* wurtzite AlN with Zn on 8.33% of the cation sites and Hf on 8.33% of the cation sites, stress-free, one quasi-random Al40Zn4Hf4N48 cell, single domain: hybrid DFT (HSE06) (remark: not checked against measurements) stress-form piezoelectric constant (e33) 1.76 C/m2, stress-form piezoelectric constant (e31) -0.66 C/m2, stress-form piezoelectric constant (e15) -0.31 C/m2, effective piezoelectric stress coefficient e<sub>31</sub>,f of a clamped film -1.30 C/m2
* wurtzite ZnO:La with 8.33% cation-site substitution and 4.17% of cation sites vacant for charge compensation, stress-free, Zn<sub>42</sub>La<sub>4</sub>O<sub>48</sub> SQS supercell, one configuration, monodomain: DFT (LDA) (remark: not checked against measurements) stress-form piezoelectric constant (e33) 1.30 C/m2, stress-form piezoelectric constant (e31) -0.48 C/m2, stress-form piezoelectric constant (e15) -0.32 C/m2, effective piezoelectric stress coefficient e<sub>31</sub>,f of a clamped film -1.12 C/m2
* wurtzite Ga<sub>0.75</sub>Sc<sub>0.25</sub>N containing 16.7 at.% boron relative to total cations, stress-free, Ga<sub>28</sub>Sc<sub>12</sub>B<sub>8</sub>N<sub>48</sub> SQS supercell, one configuration, monodomain: DFT (r2SCAN) (remark: not checked against measurements) stress-form piezoelectric constant (e33) 1.42 C/m2, stress-form piezoelectric constant (e31) -0.54 C/m2, stress-form piezoelectric constant (e15) -0.18 C/m2, effective piezoelectric stress coefficient e<sub>31</sub>,f of a clamped film -1.19 C/m2
* vacancy-compensated Mg-doped Pca2₁ ZrO<sub>2</sub>, Mg on 3.12% of cation sites and vacancies on 1.56% of O sites, Zr<sub>31</sub>MgO<sub>63</sub> SQS (one configuration), (001) film, in-plane strain +2% biaxial, single domain, long axis labelled 1, polarization axis labelled 3 with its sense taken from the fluorite parent: DFT (LDA) (remark: not checked against measurements) stress-form piezoelectric constant (e33) -2.16 C/m2, stress-form piezoelectric constant (e31) -2.08 C/m2, stress-form piezoelectric constant (e32) -1.87 C/m2, stress-form piezoelectric constant (e15) -0.41 C/m2, stress-form piezoelectric constant (e24) 0.61 C/m2
* vacancy-compensated Er-doped Pca2₁ HfO<sub>2</sub>, Er on 18.8% of cation sites and vacancies on 4.69% of O sites, zero stress, single Hf<sub>26</sub>Er<sub>6</sub>O<sub>61</sub> SQS, single domain, axis 1 ∥ long axis, axis 3 ∥ P (fluorite reference): DFT (PBEsol) (remark: not checked against measurements; the polar phase is strongly distorted; functionals disagree widely) stress-form piezoelectric constant (e33) 0.27 C/m2
* wurtzite GaN containing 16.7 at.% lanthanum relative to total cations, (0001) film, biaxial strain ε = 0%, one Ga<sub>40</sub>La<sub>8</sub>N<sub>48</sub> quasirandom cell, no domain walls: DFT (PBEsol) (remark: not checked against measurements) stress-form piezoelectric constant (e33) 0.97 C/m2, stress-form piezoelectric constant (e31) -0.55 C/m2, stress-form piezoelectric constant (e15) -0.45 C/m2, effective piezoelectric stress coefficient e<sub>31</sub>,f of a clamped film -0.91 C/m2
* wurtzite Al0.75Sc0.25N with Gd on 8.33% of the cation sites, stress-free, one quasi-random Al32Sc12Gd4N48 cell, single domain: DFT (LDA) (remark: not checked against measurements) stress-form piezoelectric constant (e33) 2.57 C/m2, stress-form piezoelectric constant (e31) -0.77 C/m2, stress-form piezoelectric constant (e15) -0.34 C/m2, effective piezoelectric stress coefficient e<sub>31</sub>,f of a clamped film -2.37 C/m2
* orthorhombic Pca2₁ HfO<sub>2</sub> with Si on 12.5% of cation sites, the dopants ordered in consecutive neighbouring cation planes perpendicular to the polar phase's a axis, σ = 0, Hf<sub>28</sub>Si<sub>4</sub>O<sub>64</sub> simulation cell, monodomain, direction 1 = longest axis, direction 3 = +P defined from the fluorite structure: DFT (r2SCAN) (remark: not checked against measurements) stress-form piezoelectric constant (e33) -1.12 C/m2, stress-form piezoelectric constant (e31) -1.75 C/m2, stress-form piezoelectric constant (e32) -1.22 C/m2, stress-form piezoelectric constant (e15) -0.29 C/m2, stress-form piezoelectric constant (e24) 0.73 C/m2